Computed values

Formula & Case & Functional & Remark & IR intensity loss per cell (equivalent single line of the same peak height) [km/mol] \\
\hline
α-cristobalite SiO2(101) slab bearing 4.9 single silanols (≡Si-OH) per square nanometer of surface & loss peak (mostly the O-H stretch of weakly hydrogen-bonded OH bonded to Si; the lower in wavenumber of 2 such) in the infrared difference spectrum (after less before, reacting groups only, field normal to the surface, 20 cm-1 line width) of the step O-H* + Hf(MeCp)2Me(OMe) → O-Hf(MeCp)2Me* + MeOH, 1.6 nm² cell & r²SCAN+rVV10 & not checked against measurements; the product may have lower forms & 17 \\